First-principles data

At the DD-PBE0 on HSE06 geometries level, the Y(Zr)-Sc(Zr) associate in m-ZrO₂ (spin-1/2 center with charge -1 and roughly C1 symmetry) (remark: this charge is never the stable one) shows a spin population summed over all O atoms of 1.03 electrons, a spin population summed over all Sc atoms of -0.01 electrons, a spin population summed over all Y atoms of -0.01 electrons and a spin population summed over all Zr atoms of -0.02 electrons.